At the WC level, NiMn (space group #187) (remark: not the ground state; doubtful) shows an E_form of 0.05 eV atom⁻¹.
According to LDA, ZrSi3C4 (space group #156) has an E_form of -0.09 eV atom⁻¹.
At the PBE level, IrCoSi4 (space group #123) shows an E_form of -0.47 eV atom⁻¹.
According to LDA, ordered Mg0.5Cd0.5Se (space group #122) has an E_form of -0.89 eV atom⁻¹.
According to PBEsol, ordered Mg0.5Zn0.5O (space group #160) has an E_form of -2.09 eV atom⁻¹.
At the AM05 level, Ca3Ag3PAs2 (space group #174) (remark: doubtful: it includes the strain energy of another functional's geometry) shows an E_form of -0.78 eV atom⁻¹.
According to MACE-MPA-0 (machine-learned potential), GaAl2P2As (space group #156) has an E_form of -0.51 eV atom⁻¹.
According to optB86b-vdW, PbZn2 (space group #194) has an E_form of 0.08 eV atom⁻¹.
According to PBEsol, NiFe (space group Pmm2) has an E_form of -0.01 eV atom⁻¹.
At the PBEsol level, Sc5InN6 (space group C2/m) shows an E_form of -1.70 eV atom⁻¹.
At the PBEsol level, HfZrTi2S8 (space group Pm) shows an E_form of -1.41 eV atom⁻¹.
At the PBE level, a 2D sheet of ordered W0.5Mo0.5Te2 shows an E_form of -0.08 eV atom⁻¹.
According to PBE, Ta2NbWSe8 (space group #2) (remark: doubtful: it includes the strain energy of another functional's geometry) has an E_form of -0.48 eV atom⁻¹.
According to PBEsol+D3(BJ), ordered Sn0.1Ge0.8Si0.1 (space group #8) has an E_form of 0.03 eV atom⁻¹.
At the MACE-MPA-0 (machine-learned potential) level, KBiSn2O6 (space group Pmm2) shows an E_form of -1.66 eV atom⁻¹.
According to PBE, La3BiAl2O9 (space group #123) has an E_form of -2.62 eV atom⁻¹.